DFT results

When a missing Al atom in InAlN2 in Pna2_1 is calculated with HSE06 (remark: further charges may be stable), the transition level above valence band (+3/+2) is 0.99 eV, the transition level below conduction band (+3/+2) is 1.79 eV, the transition level above valence band (+2/+1) is 1.64 eV, the transition level below conduction band (+2/+1) is 1.14 eV, the transition level above valence band (+1/-1) is 1.99 eV and the transition level below conduction band (+1/-1) is 0.79 eV.

We ran HSE06 on a missing O atom in Dy2OS2 in Pnma (remark: further charges may be stable; 4f levels left out) and found that its transition level above valence band (+2/+1) is 2.02 eV, its transition level below conduction band (+2/+1) is 1.11 eV, its transition level above valence band (+1/0) is 2.70 eV and its transition level below conduction band (+1/0) is 0.43 eV.